Experimentally, Sn (grey, Fd-3m) has a formation enthalpy of -2.1 kJ/mol, or -0.0218 eV/atom (relative to white Sn). According to r2SCAN, Sn (Cmce) has a formation energy of 0.1 eV/atom. According to r2SCAN+rVV10, Na₂LiDyCl₆ (R3) has a formation energy of -2.4 eV/atom. According to r2SCAN+rVV10, RbInSe₂ (I4̄2d) has a formation energy of -1.1 eV/atom. At the r2SCAN+rVV10 level, Rb₂MgSnO₄ (Pnnm) shows a formation energy of -2.1 eV/atom. According to r2SCAN+rVV10, LuHfO2N (Pnma) has a formation energy of -3.1 eV/atom. At the r2SCAN level, K2RuSbO6 (P23) shows a formation energy of -1.6 eV/atom. At the r2SCAN level, Mg₃SiS₄Br₂ (P2₁) shows a formation energy of -1.4 eV/atom. At the PBE level, V₃Os (Pm3̄n) shows a formation energy of -0.3 eV/atom.